First-principles data

- magnesium gold fluoride MgAu₂F₁₂ (C2/c): DFT (r2SCAN) G-modulus 16.9 GPa, Young's modulus (Y) 42.5 GPa, transverse contraction ratio 0.25, crystal density 5.51 g/cm^3, incompressibility K 27.8 GPa, elastic anisotropy index Aᵁ 0.45
- intermetallic Nb₈In (I4/mmm): DFT (r2SCAN) G-modulus 36.2 GPa, Young's modulus (Y) 101 GPa, transverse contraction ratio 0.40, crystal density 8.58 g/cm^3, incompressibility K 164 GPa, elastic anisotropy index Aᵁ 0.97
- intermetallic NiSn₃ (P6₃/m): DFT (r2SCAN) G-modulus 34.0 GPa, Young's modulus (Y) 86.8 GPa, transverse contraction ratio 0.28, crystal density 7.90 g/cm^3, incompressibility K 64.9 GPa, elastic anisotropy index Aᵁ 0.16
- manganese chromium selenide Mn₃CrSe₆ (R-3): DFT (r2SCAN) G-modulus 26.3 GPa, Young's modulus (Y) 67.3 GPa, transverse contraction ratio 0.28, crystal density 5.44 g/cm^3, incompressibility K 50.4 GPa, elastic anisotropy index Aᵁ 0.18
- lanthanum zinc silicide La₂ZnSi (P2₁/m): DFT (r2SCAN) G-modulus 28.9 GPa, Young's modulus (Y) 73.6 GPa, transverse contraction ratio 0.27, crystal density 5.74 g/cm^3, incompressibility K 53.8 GPa, elastic anisotropy index Aᵁ 0.67
- intermetallic Fe₅Co₃ (P4/mmm): DFT (r2SCAN) G-modulus 113 GPa, Young's modulus (Y) 286 GPa, transverse contraction ratio 0.26, crystal density 8.29 g/cm^3, incompressibility K 201 GPa, elastic anisotropy index Aᵁ 0.36
- intermetallic MgAuBi (F-43m): r²SCAN+rVV10 G-modulus 22.8 GPa, Young's modulus (Y) 61.9 GPa, transverse contraction ratio 0.36, crystal density 9.87 g/cm^3, incompressibility K 73.4 GPa, elastic anisotropy index Aᵁ 0.25
- Ba3NSe (C2/c): r²SCAN+rVV10 G-modulus 10.8 GPa, Young's modulus (Y) 28.2 GPa, transverse contraction ratio 0.30, crystal density 4.68 g/cm^3, incompressibility K 22.2 GPa, elastic anisotropy index Aᵁ 0.82
- intermetallic SrLa₂Sn₂ (P4/mbm): DFT (r2SCAN) G-modulus 31.6 GPa, Young's modulus (Y) 77.6 GPa, transverse contraction ratio 0.23, crystal density 5.82 g/cm^3, incompressibility K 47.3 GPa, elastic anisotropy index Aᵁ 0.16
- PrSF (P4/nmm): DFT (r2SCAN) G-modulus 52.6 GPa, Young's modulus (Y) 135 GPa, transverse contraction ratio 0.28, crystal density 5.75 g/cm^3, incompressibility K 105 GPa, elastic anisotropy index Aᵁ 0.14 [experimental value: density = 5.68 g/cm³ (tetragonal PbFCl type, 298 K, directly measured, not X-ray)]
- niobium chromium carbide Nb₂Cr₂C₃ (C2/m): DFT (r2SCAN) G-modulus 152 GPa, Young's modulus (Y) 374 GPa, transverse contraction ratio 0.23, crystal density 6.95 g/cm^3, incompressibility K 227 GPa, elastic anisotropy index Aᵁ 0.27
- Ca2PtAl (R3m): r²SCAN+rVV10 G-modulus 7.6 GPa, Young's modulus (Y) 21.2 GPa, transverse contraction ratio 0.39, crystal density 4.33 g/cm^3, incompressibility K 25.4 GPa, elastic anisotropy index Aᵁ 3.2